Calculated properties

* Rb3AgI4 in Cmmm: DFT (PBEsol) (remark: without LO-TO splitting) highest phonon wavenumber at q = 0 (without LO–TO splitting) 136 cm⁻¹
* Ga2ZnGeO6 in R3: hybrid DFT (HSE06) computed Eg (direct) 4.491 eV
* MgCu4Al in F-43m: hybrid DFT (HSE06) density of states within about 0.2 eV of the Fermi energy 0.400 states/eV per atom
* Rb2NaInF6 in Fm-3m: hybrid DFT (HSE06) computed energy gap 7.69 eV
* MgZnCdSe2Te in P1: DFT (PBEsol) average nearest-neighbor distance around Cd (CN = 4) 2.696 angstrom
* Sc4Ir2Pt in R-3m: r2SCAN+SOC cell volume per atom 18.8 Å3/atom
* FrNa2AsSe4 in I-42m: PET-MAD-S 1.6 (machine-learned potential) cell volume per atom 33.5 Å3/atom
* La3AuCu2 in P4/mmm: DFT (PBEsol) compression modulus 64 GPa
* Cd2HgSe2Te in Cm: r2SCANh+SOC computed energy gap 0.71 eV
* Ba2LaTaO6 in I4/m: r2SCAN+rVV10 cell volume per atom 16.0 Å3/atom
* Hf3TiPd2 in P4mm, biaxially strained by -1.6% in the (001) plane: DFT (PBEsol) cell volume per atom 17.9 Å3/atom
* GeH3Cl in Cmc21, at 6 GPa: HSE06+D3 a-axis length 6.350 angstrom, lattice constant b 5.026 angstrom, lattice parameter c 7.607 angstrom, theoretical density 3.040 g/cc, average distance from each atom to its closest neighbor 1.643 angstrom, shortest H–neighbor distance in the first coordination shell 1.500 angstrom
* Fr2Cs3RbH6 in Cm: DFT (r2SCAN) cell volume per atom 32.2 Å3/atom
* Ti2VSi2 in P4/mbm: PET-OMat-S (machine-learned potential) cell volume per atom 14.6 Å3/atom
* ScHf2N in Cmmm: DFT (r2SCAN) electron-phonon coupling parameter 0.416, mean free path of electrons at room temperature 4.636 nm
* AlGaSe5 in I-4: hybrid DFT (HSE06) wavenumber of the lowest-lying optical phonon at the Brillouin zone centre (negative if imaginary) 76.47 cm⁻¹